{"compound": "normal In-O bond near the interface of amorphous Al₂O₃ on bixbyite In₂O₃(001)", "system": "0.6 Å into the bixbyite In2O3 from interface 2, total charge 0, reaction: In-O + H2 → In-H + H-O", "method": "HISS", "remark": "one path at one site in one model; not checked against measurements", "EIS relative to neutral site + H₂(g) [eV]": 0.55, "apparent activation energy relative to the separated neutral site and gas-phase H₂ [eV]": 1.93, "EFS − E(site⁰) − E(H₂, gas) [eV]": 1.81}
{"compound": "near-interfacial V_O in an amorphous Al₂O₃/In₃GaZn₂O₈ bilayer, both layers amorphous", "system": "0.6 Å into the amorphous In3GaZn2O8 from interface 2, total charge 0, reaction: the O vacancy + H2 → 2 H on its cations", "method": "r²SCAN", "remark": "one path at one site in one model; not checked against measurements", "EIS relative to neutral site + H₂(g) [eV]": 0.53}
{"compound": "near-interfacial V_O in an amorphous HfO₂/SiO₂ bilayer, both layers amorphous", "system": "1.2 Å into the amorphous HfO2 from interface 1, total charge 0, reaction: the O vacancy + H2 → 2 H on its cations", "method": "r²SCAN", "remark": "one path at one site in one model; the H2 is bound to the site; not checked against measurements", "EIS relative to neutral site + H₂(g) [eV]": 0.50, "apparent activation energy relative to the separated neutral site and gas-phase H₂ [eV]": 0.59, "EFS − E(site⁰) − E(H₂, gas) [eV]": -1.31}
{"compound": "near-interfacial V_O in an amorphous SiO₂/InGaZnO₄ bilayer, both layers amorphous", "system": "1.3 Å into the amorphous InGaZnO4 from interface 1, total charge 0, reaction: the O vacancy + H2 → 2 H on its cations", "method": "r2SCAN+rVV10", "remark": "one path at one site in one model; not checked against measurements", "EIS relative to neutral site + H₂(g) [eV]": 0.78, "apparent activation energy relative to the separated neutral site and gas-phase H₂ [eV]": 1.41, "EFS − E(site⁰) − E(H₂, gas) [eV]": 0.57}
{"compound": "intact Zn–O bond near the amorphous Al₂O₃/amorphous InGa₃Zn₂O₈ interface", "system": "1.6 Å into the amorphous InGa3Zn2O8 from interface 1, total charge 0, reaction: Zn-O + H2 → Zn-H + H-O", "method": "RPBE", "remark": "one path at one site in one model; not checked against measurements", "EIS relative to neutral site + H₂(g) [eV]": 1.24, "apparent activation energy relative to the separated neutral site and gas-phase H₂ [eV]": 1.65, "EFS − E(site⁰) − E(H₂, gas) [eV]": 1.52}
{"compound": "near-interfacial V_O in an amorphous HfO₂/In₃GaZn₂O₈ bilayer, both layers amorphous", "system": "0.5 Å into the amorphous In3GaZn2O8 from interface 1, total charge 0, reaction: the O vacancy + H2 → 2 H on its cations", "method": "r2SCAN+rVV10", "remark": "one path at one site in one model; not checked against measurements", "EIS relative to neutral site + H₂(g) [eV]": 0.20, "apparent activation energy relative to the separated neutral site and gas-phase H₂ [eV]": 1.21, "EFS − E(site⁰) − E(H₂, gas) [eV]": 0.27}
{"compound": "a regular Si-O bond near the interface of HfO2/SiO2 on Si(001)", "system": "1.7 Å into the amorphous SiO2 from interface 1, the upper (001) face of Si against SiO2, total charge 0, reaction: among the atoms of Si-O + H2, a step that breaks Hf-H and H-H and forms O-H and Si-H", "method": "r²SCAN", "remark": "one path at one site in one model; not checked against measurements", "EIS relative to neutral site + H₂(g) [eV]": -0.26, "EFS − E(site⁰) − E(H₂, gas) [eV]": 1.77}
{"compound": "a regular Al-O bond near the interface of amorphous Al2O3 on amorphous InGaZn4O7", "system": "0.9 Å into the amorphous Al2O3 from interface 1, total charge 0, reaction: Al-O + H2 → Al-H + H-O", "method": "r²SCAN", "remark": "one path at one site in one model; the reactants have a lower arrangement; not checked against measurements", "EIS relative to neutral site + H₂(g) [eV]": 1.06}
{"compound": "intact Zn–O bond near the amorphous HfO₂/amorphous InGa₃Zn₂O₈ interface", "system": "0.3 Å into the amorphous HfO2 from interface 1, total charge 0, reaction: Zn-O + H2 → Zn-H + H-O", "method": "HSE", "remark": "one path at one site in one model; the bonds that change differ from those named; an end point may not be fully relaxed; may include a change elsewhere in the stack; not checked against measurements", "EIS relative to neutral site + H₂(g) [eV]": 0.87, "apparent activation energy relative to the separated neutral site and gas-phase H₂ [eV]": 0.93}
{"compound": "near-interfacial V_O in an amorphous La₂O₃/SiO₂ bilayer, both layers amorphous", "system": "1.8 Å into the amorphous La2O3 from interface 1, total charge 0, reaction: the O vacancy + H2 → 2 H on its cations", "method": "HSE", "remark": "one path at one site in one model; not checked against measurements", "EIS relative to neutral site + H₂(g) [eV]": 0.31}
{"compound": "intact Zn–O bond near the amorphous HfO₂/amorphous InGaZn₄O₇ interface", "system": "0.2 Å into the amorphous HfO2 from interface 1, total charge 0, reaction: Zn-O + H2 → Zn-H + H-O", "method": "RPBE", "remark": "one path at one site in one model; an end point may not be fully relaxed; the reactants have a lower arrangement; not checked against measurements", "EIS relative to neutral site + H₂(g) [eV]": 2.42}
{"compound": "O vacancy near the SiO₂/4H-SiC interface on the polar basal-plane faces", "system": "5.2 Å into the amorphous SiO2 from interface 1, the Si face, (0001), of 4H-SiC against SiO2, total charge 0, reaction: Si-Si + H2 → Si-H + H-Si", "method": "r²SCAN", "remark": "one path at one site in one model; not checked against measurements", "EIS relative to neutral site + H₂(g) [eV]": 0.08, "apparent activation energy relative to the separated neutral site and gas-phase H₂ [eV]": 2.08, "EFS − E(site⁰) − E(H₂, gas) [eV]": -1.19}